Calculations on Cr3RhTe8 in R-3m with r2SCAN+rVV10 yield a volume of 26 Å³/atom.